crystal, theory, remark, result
Pd (111)/layered boron nitride-structured BN (0001) interface, r²SCAN+rVV10, this method failed its lab check, work of separation (WoS) 0.63 J/m^2; metal–substrate work of adhesion W_a (not exceeding 2σ_metal) 0.63 J/m^2; θ_c 132 degrees
MgTiO₃ (0001)/rhombohedral Ga₂O₃ (0001) stack, r²SCAN+rVV10, -, work of interfacial separation 2.81 J/m^2; minimum interfacial distance 2.07 Å; interfacial dipole -2.11 eV
Mo (110)/N-terminated Ta₂N (1̄21̄1) interface, r²SCAN+rVV10, -, work of separation (WoS) 4.27 J/m^2; metal–substrate work of adhesion W_a (not exceeding 2σ_metal) 4.27 J/m^2; θ_c 74 degrees; interfacial separation 1.48 Å
SrO (100)/MgNb₂O₆ (110) stack, r²SCAN+rVV10, -, work of interfacial separation 1.17 J/m^2; minimum interfacial distance 1.93 Å; interfacial dipole -2.14 eV
MnPd (110)/Mo (110) stack, r²SCAN+rVV10, -, work of interfacial separation 3.92 J/m^2; minimum interfacial distance 2.60 Å; work function of the film minus that of the substrate -0.35 eV
P63/mmc BN(0001) on P4/nmm BiOBr(001), r²SCAN+rVV10, -, work of interfacial separation 0.27 J/m^2; minimum interfacial distance 3.31 Å; interfacial dipole -0.14 eV
Mo(110) on SnO(001) (litharge structure), r²SCAN+rVV10, this method failed a lab check: a work of adhesion's change between two substrates, work of separation (WoS) 1.71 J/m^2; metal–substrate work of adhesion W_a (not exceeding 2σ_metal) 1.71 J/m^2; θ_c 119 degrees
Zn₂SnO₄ (010) [spinel (110)]/Cu₂CdGeSe₄ (001) stack, r²SCAN+rVV10, -, work of interfacial separation 0.66 J/m^2; minimum interfacial distance 1.94 Å; interfacial dipole 0.36 eV
As₂Se₃ (010)/HfS₃ (001) stack, r²SCAN+rVV10, -, work of interfacial separation 0.27 J/m^2; minimum interfacial distance 3.40 Å; interfacial dipole 0.06 eV
MoSi₂ (001)/ThTe (110) stack, r²SCAN+rVV10, -, work of interfacial separation 2.44 J/m^2; minimum interfacial distance 2.92 Å; work function of the film minus that of the substrate 2.00 eV
Co₂B (110)/hexagonal CdS (101̄0) stack, r²SCAN+rVV10, this method failed a lab check: work of separation, work of interfacial separation 2.18 J/m^2
La (001)/Ti-terminated Ti₅Si₃ (101̄1) interface, r²SCAN+rVV10, -, work of separation (WoS) 2.58 J/m^2; metal–substrate work of adhesion W_a (not exceeding 2σ_metal) 1.68 J/m^2; θ_c 0 degrees; interfacial separation 1.88 Å
Sr₄As₂O (001)/Mg₃P₂ (110) stack, r²SCAN+rVV10, -, work of interfacial separation 0.82 J/m^2; minimum interfacial distance 2.57 Å; interfacial dipole -0.93 eV
InSb (110)/La₂Zr₂O₇ (110) stack, r²SCAN+rVV10, -, work of interfacial separation 0.40 J/m^2; minimum interfacial distance 2.14 Å; interfacial dipole 1.15 eV
TiN (001)/Li₃PO₄ (110) interface, r²SCAN+rVV10, this method failed a lab check: a work of adhesion's change between two substrates, work of separation (WoS) 0.78 J/m^2; metal–substrate work of adhesion W_a (not exceeding 2σ_metal) 0.78 J/m^2; θ_c 124 degrees
Fm-3m Co2MnSi(110) on P4/nmm SnO(001), r²SCAN+rVV10, this method failed a lab check: work of separation, work of interfacial separation 1.71 J/m^2